First-principles data

PbCaTi2O6 (space group P4/mmm) by WC -> calculated lowest direct bandgap 2.007 eV
SnWO5 (space group Pmc21) by HSE06 -> calculated lowest direct bandgap 3.117 eV
LiGaO2 (space group P3m1) by HSE06@PBE -> calculated lowest direct bandgap 2.350 eV [experiment: LiGaO2 (orthorhombic, Pna21): band gap = 5.6 eV]
CdZn2S3 (space group P3m1), -1.2% (0001) biaxial strain by PBE -> calculated lowest direct bandgap 1.384 eV